AlSb (space group F-43m) doped with 5.4×10²⁰ cm⁻³ Zn occupying 3.12% of the Al sublattice, regular array of uncharged dopant atoms, r2SCAN+rVV10-optimized cell of the undoped host, spin-orbit effects omitted / HSE06 on r2SCAN geometries (remark: not checked against measurements) / EV(doped) − EV(undoped) with the host cores aligned: 0.103 eV / band-unfolding weight of the VBM state: 97 % / VBM weight on Zn: 1.4 % / shift of the conduction band minimum on doping, referenced to the host atomic cores: 0.051 eV / Bloch spectral weight of the CB edge: 99 % / Zn contribution to the conduction band minimum: 0.7 %
initially adsorbate-free Al(111) slab with H added at an areal density of 7.3 nm⁻², recoil ejection of AlH from the surface, kick along the outward normal to the group AlH as a whole, which has 2 Al-Al and 3 Al-H bonds to the surface and whose Al lies 1.58 Å below the highest atom, 0.83 nm² cell at 0 K, one trajectory after a recoil of 3.967 eV, the departing fragment being the kicked atoms with any ligands that hung on them, less any that have broken away / r2SCAN molecular dynamics (remark: the fragment may still share charge with the slab where its flight was stopped) / Δz of the departing fragment at 10.15 fs: 0.51 Å / Δz of the departing fragment at 21.87 fs: 1.02 Å / Δz of the departing fragment at 37.5 fs: 1.52 Å / Δz of the departing fragment at 55.28 fs: 2.04 Å / Δz of the departing fragment at 72.87 fs: 2.51 Å
low-cristobalite SiO2(101) (single-silanol coverage: 4.9 nm⁻²), band of the O-H stretch of OH bonded to Hf and Sn (one mode per cell) at the reacting site after the step Sn-O-H* + HfCl4 → Sn-O-HfCl3* + HCl (earlier: SnCl4 binds at O-H and loses Cl as HCl, then H2O replaces the grafted group's Cl with OH, releasing HCl (three times)), 1.6 nm² supercell / r2SCAN+rVV10 (remark: not checked against measurements; the product may have lower forms) / out-of-plane IR intensity per cell: 0.2 km/mol
decomposition of SiH3CH3* to CH3* + SiH3* on t-MoSi2(112) with Si termination and a precoverage of 16.9 F/nm², 1.24 nm² surface supercell / r2SCAN+rVV10//rev-vdW-DF2 (remark: not checked against measurements; the surface itself rearranges; the layer rearranges into a higher form than its reference, and a lower one may exist; the layer has a lower arrangement that the search missed; may include a further rebuilding of the surface) / reaction energy E_rxn, non-interacting separate adsorbates: 0.77 eV
parallel bilayer of H-WTe2 midway between AbA BcB and AbA CaC stacking, stacking listed bottom to top, anions in uppercase / DFT-LDA (remark: not checked against measurements) / ΔE_tot w.r.t. AbA BcB stacking: 24.72 meV per unit cell / distance from the top atomic plane of the lower layer to the bottom atomic plane of the upper layer: 3.537 Å
vacancy of Pt beside an adatom of H in free-standing monolayer 1T-PtSe2 / HSE (remark: the same atoms are lower as another defect; such sites, shapes and spins missed their lab check) / total magnetic moment (spin only) in charge state +2: 1 μ_B / dNN(H–Se), q = +2: 1.48 Å / elevation of the hydrogen atom above the sheet's outer plane of atoms with charge +2: 1.29 Å / QB(H) at q = +2: -0.04 e / total magnetic moment (spin only) in charge state +1: 0.0 μ_B / dNN(H–Se), q = +1: 1.48 Å
gaseous Rh(iPr-amd)(C2H4), name: (N,N'-diisopropylacetamidinato)(ethylene)rhodium / binary-encounter-Bethe (BEB) theory on Hartree-Fock orbitals with an ωB97M-V threshold (remark: not checked against measurements) / total ionisation cross section σ_ion for 8 eV electrons: 0.316 Å² / total ionisation cross section σ_ion for 10 eV electrons: 1.00 Å² / total ionisation cross section σ_ion for 12 eV electrons: 2.22 Å² / total ionisation cross section σ_ion for 15 eV electrons: 5.33 Å² / total ionisation cross section σ_ion for 20 eV electrons: 12.7 Å² / total ionisation cross section σ_ion for 30 eV electrons: 23.9 Å²
gas-phase abstraction Rh(MeCp)(chd) + Br → Rh(cyclo[CH2CHCHCHCHCH])(MeCp) + HBr, chd: 1,3-cyclohexadiene / r2SCAN-D4//ωB97X-D3(BJ) (remark: the same calculation in ωB97M-V missed its lab check on transition metals' reaction enthalpies) / ΔH of reaction at 298 K: -30.6 kJ mol⁻¹
the reactant complex of the gas-phase protolysis Nb(OH)Cl4 + H2O → Nb(OH)2Cl3 + HCl, singlet / r2SCAN-D4//ωB97X-D3(BJ) (remark: not checked against measurements) / 298 K enthalpy referenced to the isolated reactants: -65.8 kJ mol⁻¹
gaseous TeO2F2, name: difluorodioxotellurium / binary-encounter-Bethe (BEB) theory on G0W0 levels//ωB97X-D3(BJ) (remark: not checked against measurements) / total ionisation cross section σ_ion for 15 eV electrons: 0.315 Å² / total ionisation cross section σ_ion for 20 eV electrons: 1.68 Å² / total ionisation cross section σ_ion for 30 eV electrons: 4.36 Å² / total ionisation cross section σ_ion for 50 eV electrons: 7.19 Å² / total ionisation cross section σ_ion for 70 eV electrons: 8.27 Å² / total ionisation cross section σ_ion for 100 eV electrons: 8.66 Å²
gas-phase ligand exchange Ta((CH3)3CN)(N(CH3)2)3 + SiH2Cl2 → Ta((CH3)3CN)(N(CH3)2)2Cl + SiH2ClN(CH3)2 / transition-state theory with Eckart tunneling on r2SCAN-D4//ωB97X-D3(BJ) (remark: not checked against measurements; overstated, as the saddle lies below the reactants) / decadic logarithm of the reaction rate constant in cm³ per molecule per second at 100 °C in the high-pressure limit: -16.9 / decadic logarithm of the reaction rate constant in cm³ per molecule per second at 200 °C in the high-pressure limit: -16.8 / decadic logarithm of the reaction rate constant in cm³ per molecule per second at 300 °C in the high-pressure limit: -16.8 / decadic logarithm of the reaction rate constant in cm³ per molecule per second at 400 °C in the high-pressure limit: -16.7
amorphous In-Ga-Zn oxide (In:Ga:Zn = 1:3:2), O atom (bonded to 2 In and 2 Zn; 3.47 Å from the defect) at an O vacancy (charge 0; the missing O was bonded to 1 In, 1 Ga and 2 Zn; nearest metals In at 1.5 Å, Zn at 1.8 Å, Ga at 2.0 Å, Zn at 2.5 Å and Ga at 3.6 Å) / r²SCAN (remark: such values missed their lab check; a learned potential made the glass) / C_Q(¹⁷O): 1.95 MHz / ηQ: 0.65